Simulation summary

With DFT-PBEsol, we obtain for NbWCN (Pmm2) (-1.5% biaxial strain in the (010) plane) a lowest zone-center optical phonon frequency (negative if imaginary) of 208.8 cm-1. With DFT-r2SCAN, we obtain for ordered Mg0.5Zn0.5 (P-6m2) (+1.5% biaxial strain parallel to (0001)) a lowest zone-center optical phonon frequency (negative if imaginary) of 140.3 cm-1. Calculations on Zn4SSeTe2 (P-42m) with DFT-PBEsol yield a lowest zone-center optical phonon frequency (negative if imaginary) of 59.29 cm-1. With MACE-MPA-0 (machine-learned potential), we obtain for L12 Ni3Cu (pressure: 8 GPa) a lowest zone-center optical phonon frequency (negative if imaginary) of 192.9 cm-1. With DFT-PBE, we obtain for RbCsFCl (P4mm) (uniaxial [110] strain of +1%) a lowest zone-center optical phonon frequency (negative if imaginary) of 18.89 cm-1, a relative permittivity ε_r (electronic contribution, averaged over directions) of 2.175 and an orientationally averaged refractive index in the long-wavelength limit of 1.475. With DFT (LDA), we obtain for zinc chloride (R-3m) (in the unit cell of NiCl2) a lowest zone-center optical phonon frequency (negative if imaginary) of 147.5 cm-1. With SevenNet-l3i5+D3(BJ) (machine-learned potential), we obtain for GeSSe (P3m1) (-1.6% biaxial strain parallel to (0001)) a lowest zone-center optical phonon frequency (negative if imaginary) of 134.4 cm-1. Calculations on InGa3As3Bi (Amm2) with DFT-PBEsol yield a lowest zone-center optical phonon frequency (negative if imaginary) of 29.99 cm-1. Calculations on Se2S (C2) (-2% biaxial strain in the (001) plane) with PBE+D3(BJ) yield a lowest zone-center optical phonon frequency (negative if imaginary) of 130.4 cm-1. With PET-OMAD-S (machine-learned potential), we obtain for the lead cadmium telluride PbCdTe2 (R-3m) a lowest zone-center optical phonon frequency (negative if imaginary) of 55.98 cm-1. With PET-OMat-S (machine-learned potential), we obtain for PZT 50/50 (P4mm) a lowest zone-center optical phonon frequency (negative if imaginary) of 35.23 cm-1. With DFT-PBE, we obtain for magnesium metagermanate (Cm) a lowest zone-center optical phonon frequency (negative if imaginary) of 99.03 cm-1.